When Mg5STe4 (space group I-4m2) is calculated with r²SCAN+D3(BJ), the ΔE_f is -1.1 eV per atom.
When trigonal Ge2Sn3S7Se3 (space group P3m1, no. 156) is calculated with r²SCAN+D3(BJ), the ΔE_f is -0.4 eV per atom.
We ran r²SCAN on K2InBiCl6 (space group R3) and found that its ΔE_f is -1.6 eV per atom.
When hexagonal RbY2TlSe4 (space group P-6m2, no. 187) is calculated with DFT-LDA (remark: doubtful: it includes the strain energy of another functional's geometry), the ΔE_f is -1.6 eV per atom.
We ran DFT-LDA on LiTaSe3 (space group R3c) (remark: doubtful: it includes the strain energy of another functional's geometry) and found that its ΔE_f is -0.8 eV per atom.
When orthorhombic RuCo5 (space group Cmmm, no. 65) is calculated with r²SCAN, the ΔE_f is 0.1 eV per atom.
When BaCaMgAu2 (space group I-4m2) is calculated with r²SCAN, the ΔE_f is -0.6 eV per atom.
When orthorhombic KBa2BiO5 (space group Immm, no. 71) is calculated with DFT-LDA, the ΔE_f is -2.2 eV per atom.
When trigonal In3PSb2 (space group P3m1, no. 156) is calculated with PET-OMat-S (machine-learned potential), the ΔE_f is -0.1 eV per atom.
We ran r²SCAN on monoclinic Y4ZrSc3P4 (space group C2/m, no. 12) and found that its ΔE_f is -1.2 eV per atom.
We ran r²SCAN on NaTlS (space group P3m1) and found that its ΔE_f is -0.8 eV per atom.
When HfRhAu2 (space group P4/mmm) is calculated with DFT-LDA, the ΔE_f is -0.5 eV per atom.
When ZnGeO3 (space group C2/c) is calculated with MACE-MPA-0 (machine-learned potential), the ΔE_f is -1.7 eV per atom.
When tetragonal MgB2SiN4 (space group I-42m, no. 121) is calculated with GGA-PBEsol, the ΔE_f is -0.9 eV per atom.
When monoclinic Hf3ZrB4 (space group Cm, no. 8) is calculated with r²SCAN, the ΔE_f is -0.8 eV per atom.
We ran r²SCAN on orthorhombic Hf2MoCN2 (space group Imm2, no. 44) and found that its ΔE_f is -1.2 eV per atom.
When hexagonal NbRh2 (space group P63/mmc, no. 194) is calculated with HSE, the ΔE_f is -0.6 eV per atom.
We ran MACE-MPA-0 (machine-learned potential) on hexagonal TiIr3 (space group P63/mmc, no. 194) and found that its ΔE_f is -0.7 eV per atom.
When rhombohedral Ca2Zn3STe4 (space group R3m, no. 160) is calculated with MACE-MPA-0 (machine-learned potential), the ΔE_f is -0.9 eV per atom.
When WTi3N4 (space group P3m1) is calculated with AM05 (remark: doubtful: it includes the strain energy of another functional's geometry), the ΔE_f is -1.0 eV per atom.
We ran PET-OMAD-S (machine-learned potential) on orthorhombic SrRh2B2 (space group Fddd, no. 70) and found that its ΔE_f is -0.6 eV per atom.
We ran DFT-LDA on half-Heusler TiPdGe and found that its ΔE_f is -0.7 eV per atom.
When tetragonal Au2Zn (space group I4/mmm, no. 139) is calculated with GGA-PBEsol, the ΔE_f is -0.2 eV per atom.
When cubic MnCu2Ga (space group Fm-3m, no. 225) is calculated with r²SCAN, the ΔE_f is -0.1 eV per atom.
We ran GGA-PBEsol on tetragonal HfTiAg2 (space group P4mm, no. 99) and found that its ΔE_f is -0.1 eV per atom.
When rhombohedral Mg2Cu3P (space group R-3m, no. 166) is calculated with MACE-MPA-0 (machine-learned potential), the ΔE_f is -0.2 eV per atom.
When orthorhombic Mg6La4LiAg (space group Fmm2, no. 42) is calculated with SevenNet-l3i5 (machine-learned potential), the ΔE_f is -0.1 eV per atom.
We ran HSE on tetragonal ZrNbRu2 (space group P4/mmm, no. 123) and found that its ΔE_f is -0.6 eV per atom.
When hexagonal Zr2Al (space group P-62m, no. 189) is calculated with r²SCAN, the ΔE_f is -0.3 eV per atom.
When rhombohedral SnZnS2 (space group R3m, no. 160) is calculated with DFT-LDA, the ΔE_f is -0.5 eV per atom.
We ran MACE-MPA-0 (machine-learned potential) on tetragonal BaPb2MgO (space group P4/mmm, no. 123) and found that its ΔE_f is -0.7 eV per atom.
We ran r²SCAN on rhombohedral AgNiAu3Sn (space group R3m, no. 160) and found that its ΔE_f is 0.1 eV per atom.